formula; symmetry; case; theory; remark; result
YSc2In2N5; R-3m; -1% equibiaxial strain in (0001); MACE-MPA-0 (machine-learned potential); -; "energy relative to the unstrained structure 3.156 meV per atom; mean biaxial stress (tension positive) -4.039 GPa"
KMgP; P4/nmm; -4.5% biaxial strain in the (110) plane; DFT (PBE); -; "energy relative to the unstrained structure 25.59 meV per atom; mean biaxial stress (tension positive) -3.982 GPa"
GeC7; P-43m; +1% equibiaxial strain in (001), other strain components zero; PET-MAD-S 1.6+D3(BJ) (machine-learned potential); -; "energy relative to the unstrained structure 3.823 meV per atom; mean biaxial stress (tension positive) 8.482 GPa"
MgGeN2; P3m1; +6.75% shear strain between [1-100] and [0001]; DFT (PBE); -; "energy relative to the unstrained structure 9.704 meV per atom; shear stress τ 3.738 GPa"
ZrHfTi2O8; P-1; -2% equibiaxial strain in (001); CHGNet 0.3.0 (machine-learned potential); -; "energy relative to the unstrained structure 8.835 meV per atom; mean biaxial stress (tension positive) -6.062 GPa"
Hf8C3N3; C2/m; -2% equibiaxial strain in (001); PET-OMAD-S (machine-learned potential); -; "energy relative to the unstrained structure 14.75 meV per atom; mean biaxial stress (tension positive) -9.123 GPa"
Sr2ZrTiO6; I4/m; -2.25% uniaxial strain along [110]; rigid-ion Morse (force field); -; "energy relative to the unstrained structure 4.665 meV per atom; axial stress under uniaxial loading (tensile positive) -5.173 GPa"
CoPdNi; P3m1; -1% equibiaxial strain in (11-20); SevenNet-0 (machine-learned potential); -; "energy relative to the unstrained structure 2.559 meV per atom; mean biaxial stress (tension positive) -3.226 GPa"
TiSn3S5Se3; P3m1; uniaxial [1-100] strain of +2.4%; PET-OMAD-S+D3(BJ) (machine-learned potential); -; "energy relative to the unstrained structure 4.083 meV per atom; axial stress under uniaxial loading (tensile positive) 2.545 GPa"
Al6Ga2P7N; Cm; [001], [010] shear strain component = +4.5%; PBE+D3; doubtful: it includes the strain energy of another functional's geometry; energy relative to the unstrained structure 4.970 meV per atom
Sc2TaNbO8; P2; [010], [100] shear strain component = +6.75%; DFT (PBE); -; "energy relative to the unstrained structure 10.35 meV per atom; shear stress τ 4.136 GPa"
CdHgAsI; R3m; +2.25% equibiaxial strain in (11-20); DFT (PBE); -; "energy relative to the unstrained structure 2.870 meV per atom; mean biaxial stress (tension positive) 0.611 GPa"
MoPt2-type VPt2; -; +2.4% equibiaxial strain in (100); MEAM (force field); -; "energy relative to the unstrained structure 19.89 meV per atom; mean biaxial stress (tension positive) 8.420 GPa"
Ba2ZrTiO6; Fm-3m; +1% equibiaxial strain in (001); DFT (PBEsol); -; "energy relative to the unstrained structure 2.682 meV per atom; mean biaxial stress (tension positive) 3.397 GPa"
SnGeO4; P-421m; +3.38% shear strain between [100] and [001]; DFT (PBEsol); -; "energy relative to the unstrained structure 4.053 meV per atom; shear stress τ 3.533 GPa"
Ge5Si7; P3m1; -1% equibiaxial strain in (10-10); GFN1-xTB (tight binding); -; "energy relative to the unstrained structure 2.287 meV per atom; mean biaxial stress (tension positive) -1.595 GPa"
Pt2Si; I4/mmm; uniaxial [100] strain of +2.4%; CHGNet 0.3.0 (machine-learned potential); doubtful; "energy relative to the unstrained structure 2.409 meV per atom; axial stress under uniaxial loading (tensile positive) 1.733 GPa"
HfZrO4; Cmmm; +4.5% shear strain between [100] and [010]; DFT (PBE); -; "energy relative to the unstrained structure 3.245 meV per atom; shear stress τ 1.779 GPa"
BiTeCl; -; ultrathin sheet, -0.8% uniaxial strain along the shortest lattice vector; SevenNet-0 (machine-learned potential); -; "energy relative to the unstrained structure 0.192 meV per atom; σ2D (uniaxial, tensile positive) -0.142 N/m"
GaAlO3; Cm; +2% equibiaxial strain in (001); DFT (PBEsol); -; "energy relative to the unstrained structure 8.393 meV per atom; mean biaxial stress (tension positive) 6.985 GPa"
Cd2AsCl; P3m1; -2.4% biaxial strain in the (0001) plane; DFT (PBE); -; "energy relative to the unstrained structure 9.816 meV per atom; mean biaxial stress (tension positive) -2.038 GPa"
Ga2Al3P2As3; Imm2; -3% equibiaxial strain in (100), other strain components zero; PET-OMAD-S+D3(BJ) (machine-learned potential); -; "energy relative to the unstrained structure 23.19 meV per atom; mean biaxial stress (tension positive) -6.239 GPa"
Si5C3Ge2; I-4m2; +3.6% uniaxial strain along [001]; DFT (PBE); doubtful; energy relative to the unstrained structure 8.469 meV per atom
ZrMo2O8; -; sheet, +1% biaxial strain in its plane; DFT-LDA; -; "energy relative to the unstrained structure 1.439 meV per atom; average in-plane stress (tensile positive) 0.839 N/m"